| crystal | space group | case | functional | result |
|---|---|---|---|---|
| WMoRuPt | Ama2 | - | r2SCAN meta-GGA | density of states within about 0.2 eV of the Fermi level 0.631 states/eV per atom |
| Ta1 Zn3 | P-6m2 | keeping the TaAu3 lattice | DFT-LDA | density of states within about 0.2 eV of the Fermi level 0.572 states/eV per atom; mean Fermi velocity 5.020 10⁵ m/s |
| Ba1 Ga1 Sc1 | P4/nmm | - | revTPSS | density of states within about 0.2 eV of the Fermi level 0.499 states/eV per atom |
| Au1 Cu3 | Pmmm | - | PBEsol+SOC | density of states within about 0.2 eV of the Fermi level 0.297 states/eV per atom |
| PdTe2 | Pnnm | - | optB88-vdW | density of states within about 0.2 eV of the Fermi level 0.552 states/eV per atom |
| VS2 (vanadium disulfide) | P6_3mc | - | DFT-LDA | density of states within about 0.2 eV of the Fermi level 0.805 states/eV per atom; largest spin moment on one atom 0.030 μB |
| Mo1 V1 | Cmm2 | - | MS2 | density of states within about 0.2 eV of the Fermi level 0.853 states/eV per atom |
| Cu3 Te2 | P4mm | - | SCAN | density of states within about 0.2 eV of the Fermi level 0.366 states/eV per atom |